Calculated properties

1. NbAl₂O₅ [P2₁/c, No. 14]: r2SCAN ρ 4.95 g cm⁻³, energy relative to competing phases 87 meV atom⁻¹, atomisation energy per atom 6.51 eV atom⁻¹
2. HfBa₃Se₅ [P4/ncc, No. 130]: r2SCAN ρ 5.60 g cm⁻³, energy relative to competing phases 66 meV atom⁻¹, atomisation energy per atom 4.87 eV atom⁻¹
3. OsScPb₂O₆ [Ima2, No. 46]: r2SCAN ρ 8.51 g cm⁻³, energy relative to competing phases 121 meV atom⁻¹, atomisation energy per atom 5.26 eV atom⁻¹, D(EF) 0.25 per eV per atom
4. Mg₂(CH₂O₂N)(BO₃) [Ama2, No. 40]: r2SCAN+rVV10 ρ 1.78 g cm⁻³, energy relative to competing phases 86 meV atom⁻¹
5. NaSrCd₂GeBi [P2₁/m, No. 11]: r2SCAN+rVV10 ρ 6.46 g cm⁻³, energy relative to competing phases 35 meV atom⁻¹, atomisation energy per atom 2.51 eV atom⁻¹, D(EF) 0.03 per eV per atom
6. PdCu2Sb2 [P-3m1]: r2SCAN+rVV10 ρ 8.65 g cm⁻³, energy relative to competing phases 184 meV atom⁻¹, atomisation energy per atom 3.69 eV atom⁻¹, D(EF) 0.38 per eV per atom
7. TiRu2 [P21/m]: r2SCAN ρ 9.78 g cm⁻³, energy relative to competing phases 35 meV atom⁻¹, atomisation energy per atom 6.28 eV atom⁻¹, D(EF) 0.45 per eV per atom
8. SrFeCuAs2 [P3m1]: r2SCAN ρ 5.64 g cm⁻³, energy relative to competing phases 77 meV atom⁻¹, atomisation energy per atom 3.79 eV atom⁻¹, D(EF) 0.20 per eV per atom
9. BeHgSe₂ [Pna2₁, No. 33]: r2SCAN+rVV10 ρ 6.91 g cm⁻³, energy relative to competing phases 32 meV atom⁻¹, atomisation energy per atom 3.07 eV atom⁻¹
10. Nb₇Ge [P4/mmm, No. 123], no spin: r2SCAN ρ 8.52 g cm⁻³, atomisation energy per atom 6.27 eV atom⁻¹, D(EF) 0.794 per eV per atom
11. SiNH [Pmn21]: r2SCAN ρ 2.08 g cm⁻³, atomisation energy per atom 4.66 eV atom⁻¹
12. Al₂WAs₄ [P2₁, No. 4]: r2SCAN+rVV10 ρ 6.25 g cm⁻³, energy relative to competing phases 91 meV atom⁻¹, atomisation energy per atom 4.31 eV atom⁻¹, D(EF) 0.09 per eV per atom
13. Cu₅Co₃Ca [P3m1, No. 156]: r2SCAN ρ 7.41 g cm⁻³, energy relative to competing phases 40 meV atom⁻¹, atomisation energy per atom 4.01 eV atom⁻¹, D(EF) 0.49 per eV per atom
14. Co₂BiYSe₅ [P2₁/m, No. 11]: r2SCAN+U+rVV10 ρ 6.04 g cm⁻³
15. FeSrN [Cmcm, No. 63]: r2SCAN ρ 4.33 g cm⁻³, energy relative to competing phases 123 meV atom⁻¹, atomisation energy per atom 4.25 eV atom⁻¹
16. MnN₂O₆ [Pa-3, No. 205]: r2SCAN+U ρ 2.64 g cm⁻³, energy relative to competing phases -4 meV atom⁻¹; vs experiment: MnN2O6 (orthorhombic): density = 2.2 g/cm³ (298 K)
17. MoPtMgO₆ [P2/c, No. 13]: r2SCAN ρ 7.00 g cm⁻³, energy relative to competing phases 25 meV atom⁻¹, atomisation energy per atom 5.19 eV atom⁻¹
18. FeLaPbSrO₆ [P2₁, No. 4]: r2SCAN+U ρ 7.21 g cm⁻³, energy relative to competing phases 35 meV atom⁻¹
19. SrLa2Re4O12 [Pmm2]: HSE06 ρ 8.88 g cm⁻³, energy relative to competing phases 99 meV atom⁻¹
20. NiSc2SbO6 [P63/m]: r2SCAN+U+rVV10 ρ 5.16 g cm⁻³, energy relative to competing phases 231 meV atom⁻¹
21. Cu2Se3 [P-3m1], no spin: r2SCAN+rVV10 ρ 6.03 g cm⁻³, atomisation energy per atom 3.41 eV atom⁻¹, D(EF) 0.492 per eV per atom
22. AlSc₂CoCu₄F₂₄ [P2/m, No. 10]: r2SCAN+U ρ 2.80 g cm⁻³
23. V₃O₅ [Cmc2₁, No. 36]: r2SCAN+U ρ 4.30 g cm⁻³; vs experiment: V3O5 (P2/c): density = 4.73 g/cm³
24. PdSc₅H₄ [P4/mmm, No. 123]: r2SCAN ρ 3.93 g cm⁻³, energy relative to competing phases 54 meV atom⁻¹, atomisation energy per atom 3.95 eV atom⁻¹, D(EF) 0.47 per eV per atom
25. NbHfO₄ [I4₁md, No. 109]: PBEsol ρ 7.65 g cm⁻³, D(EF) 0.35 per eV per atom
26. ZnIrLiH₆ [F-43m, No. 216]: r2SCAN ρ 6.55 g cm⁻³, atomisation energy per atom 2.93 eV atom⁻¹
27. Mo₃BN₅ [P1, No. 1]: r2SCAN ρ 6.07 g cm⁻³, energy relative to competing phases 84 meV atom⁻¹, atomisation energy per atom 5.88 eV atom⁻¹, D(EF) 0.16 per eV per atom
28. HgCu₃O₄ [P-1, No. 2]: r2SCAN+U ρ 7.91 g cm⁻³
29. Mg2Sc2Se5 [C2/m]: r2SCAN+rVV10 ρ 4.39 g cm⁻³, energy relative to competing phases 24 meV atom⁻¹, atomisation energy per atom 4.57 eV atom⁻¹
30. MoNb₂Te₄ [P1, No. 1]: r2SCAN+rVV10 ρ 7.01 g cm⁻³, energy relative to competing phases 64 meV atom⁻¹, atomisation energy per atom 4.63 eV atom⁻¹, D(EF) 0.38 per eV per atom
31. VCaO₃F [P2₁/m, No. 11]: r2SCAN ρ 3.65 g cm⁻³, energy relative to competing phases 15 meV atom⁻¹, atomisation energy per atom 5.85 eV atom⁻¹
32. Y₂S₃ [R-3c, No. 167]: SCAN ρ 3.59 g cm⁻³; vs experiment: Y2S3 (monoclinic, P21/m): density = 3.87 g/cm³ (theoretical density)